CuAu-I ordered InGaAs2
functional: GGA-PBE
remark: without LO-TO splitting
maximum zone-center phonon frequency (no LO-TO splitting): 230 1/cm

Ni3In5Sn3Sb in #38
functional: DFT-LDA
electronic DOS in a window of about ±0.4 eV centered on the Fermi energy: 0.419 states/eV per atom

cubic barium titanium oxide, ε_biax = -1.6% in the (001) plane
functional: PET-MAD-S 1.6 (machine-learned potential)
E(ε) − E(0): 7.166 meV atom⁻¹
mean in-plane normal stress in the tension-positive convention: -5.795 GPa

Mg3PbS4 in Pm-3m
functional: RPBE
electronic DOS in a window of about ±0.2 eV centered on the Fermi energy: 0.015 states/eV per atom

MgB2I8 in #164
functional: PBE+D3(BJ)
density: 4.086 g/cm^3
nearest-neighbor distance averaged over all atoms: 2.313 Å
a: 7.561 Å
c: 8.709 Å
average distance from the I site to its first coordination shell: 2.262 Å

ZrMoTe4 in #10
functional: revPBE
remark: doubtful: it includes the strain energy of another functional's geometry
heat of formation: -0.41 eV/atom

CuSe in P63/mmc, started as NiAs type
functional: rev-vdW-DF2
electronic DOS in a window of about ±0.2 eV centered on the Fermi energy: 0.569 states/eV per atom
Fermi-surface average of vF: 6.218 10⁵ m/s

CdZnSeTe in #160, ε_biax = -1.2% in the (10-10) plane
functional: Stillinger-Weber (force field)
E(ε) − E(0): 2.406 meV atom⁻¹
mean in-plane normal stress in the tension-positive convention: -1.169 GPa